wurtzite ZnO [P63mc, hexagonal], Al(Zn)-Va(Zn) associate, ground-state configuration in each charge state / HSEsol (remark: not checked against measurements) / lowest principal value of the elastic dipole (positive if it expands the crystal) (charge +1, Fermi level at the valence band top): -0.3 eV / middle principal value of the elastic dipole (positive if it expands the crystal) (charge +1, Fermi level at the valence band top): 1.2 eV / highest principal value of the elastic dipole (positive if it expands the crystal) (charge +1, Fermi level at the valence band top): 2.0 eV
4H-SiC [P63mc], vacancy of C next to interstitial H, in its lowest form at each charge / DD-r2SCAN (remark: not checked against measurements) / lowest principal value of the elastic dipole (positive if it expands the crystal) (charge +1, Fermi level at the valence band top): -6.9 eV / middle principal value of the elastic dipole (positive if it expands the crystal) (charge +1, Fermi level at the valence band top): -0.4 eV / highest principal value of the elastic dipole (positive if it expands the crystal) (charge +1, Fermi level at the valence band top): 13.1 eV
face-centered cubic Pt, Cu(Pt)-Va(Pt) associate, lowest-energy structure on the migration pathway / RPBE (remark: a rival form or path lies close; the same calculation in PBEsol missed its lab check) / lowest principal value of the elastic dipole (positive if it expands the crystal): -14.6 eV / middle principal value of the elastic dipole (positive if it expands the crystal): -14.3 eV / highest principal value of the elastic dipole (positive if it expands the crystal): -14.3 eV
c-Si, point defect Fe(Si), ground-state configuration in each charge state / HSE06 / lowest principal value of the elastic dipole (positive if it expands the crystal) (charge +1, Fermi level at the valence band top): -1.4 eV / middle principal value of the elastic dipole (positive if it expands the crystal) (charge +1, Fermi level at the valence band top): -1.4 eV / highest principal value of the elastic dipole (positive if it expands the crystal) (charge +1, Fermi level at the valence band top): 6.4 eV
cubic In2O3, point defect Fe(In), ground-state configuration in each charge state / HSE06 (remark: the supercell may bias an open shell's anisotropy; not checked against measurements) / lowest principal value of the elastic dipole (positive if it expands the crystal) (charge +1, Fermi level at the valence band top): -12.1 eV / middle principal value of the elastic dipole (positive if it expands the crystal) (charge +1, Fermi level at the valence band top): -8.2 eV / highest principal value of the elastic dipole (positive if it expands the crystal) (charge +1, Fermi level at the valence band top): -4.3 eV
α-Al2O3, Va(O)-H(i) associate, ground-state configuration in each charge state / DD-r2SCAN (remark: not checked against measurements) / lowest principal value of the elastic dipole (positive if it expands the crystal) (charge -3, Fermi level at the valence band top): 6.8 eV / middle principal value of the elastic dipole (positive if it expands the crystal) (charge -3, Fermi level at the valence band top): 22.9 eV / highest principal value of the elastic dipole (positive if it expands the crystal) (charge -3, Fermi level at the valence band top): 52.5 eV
β-Si3N4 [P63/m, hexagonal], B(Si)-B(Si) associate, ground-state configuration in each charge state / HSE06 (remark: the pair may not be bound; not checked against measurements) / lowest principal value of the elastic dipole (positive if it expands the crystal) (charge -2, Fermi level at the valence band top): -22.7 eV / middle principal value of the elastic dipole (positive if it expands the crystal) (charge -2, Fermi level at the valence band top): -21.7 eV / highest principal value of the elastic dipole (positive if it expands the crystal) (charge -2, Fermi level at the valence band top): -21.3 eV
wurtzite AlN [P63mc, hexagonal], C(N)-Si(Al) associate, ground-state configuration in each charge state / r2SCAN (remark: not checked against measurements) / lowest principal value of the elastic dipole (positive if it expands the crystal) (charge 0): -0.3 eV / middle principal value of the elastic dipole (positive if it expands the crystal) (charge 0): 0.1 eV / highest principal value of the elastic dipole (positive if it expands the crystal) (charge 0): 0.9 eV
MnP-type NiSi, point defect F(i), lowest-energy structure on the migration pathway / r2SCAN (remark: a rival form or path lies close; not checked against measurements) / lowest principal value of the elastic dipole (positive if it expands the crystal): 12.8 eV / middle principal value of the elastic dipole (positive if it expands the crystal): 17.8 eV / highest principal value of the elastic dipole (positive if it expands the crystal): 23.4 eV
hexagonal La2O3, point defect Cr(La), ground-state configuration in each charge state / r2SCAN (remark: the supercell may bias an open shell's anisotropy; not checked against measurements) / lowest principal value of the elastic dipole (positive if it expands the crystal) (charge +1, Fermi level at the valence band top): -8.9 eV / middle principal value of the elastic dipole (positive if it expands the crystal) (charge +1, Fermi level at the valence band top): -8.8 eV / highest principal value of the elastic dipole (positive if it expands the crystal) (charge +1, Fermi level at the valence band top): 3.3 eV
zircon-type HfSiO4, point defect W(i), lowest-energy structure on the migration pathway / HSE06 (remark: the supercell may bias an open shell's anisotropy; not checked against measurements) / lowest principal value of the elastic dipole (positive if it expands the crystal) (charge +2, Fermi level at the valence band top): 14.0 eV / middle principal value of the elastic dipole (positive if it expands the crystal) (charge +2, Fermi level at the valence band top): 14.1 eV / highest principal value of the elastic dipole (positive if it expands the crystal) (charge +2, Fermi level at the valence band top): 27.3 eV
rock-salt TiC, O(C)-Va(C) associate, lowest-energy structure on the migration pathway / r2SCAN (remark: a rival form or path lies close; not checked against measurements) / lowest principal value of the elastic dipole (positive if it expands the crystal): -0.9 eV / middle principal value of the elastic dipole (positive if it expands the crystal): -0.3 eV / highest principal value of the elastic dipole (positive if it expands the crystal): 0.4 eV